compound; space group; system; theory; net Bader charge of O on the site with 3 Hf nearest neighbors [e]; net Bader charge of Hf on the site with 7 O nearest neighbors [e]; q_Bader(O), site coordinated by 4 Hf + 3 O [e]
hafnium oxide (HfO2); Pca21, No. 29; polar orthorhombic structure, axes b < c < a; DFT (r2SCAN); -1.33; 2.67; -1.34